Calculated properties

| compound | space group | theory | remark | ΔE_mix vs. C2/m MgCu₂Zn₆ and C2/m MgAg₂Zn₆ [meV atom⁻¹] |
|---|---|---|---|---|
| MgCuAgZn6 | Cm | DFT (PBEsol) | doubtful: the cell and its end members may not have kept one structure | 6.573 |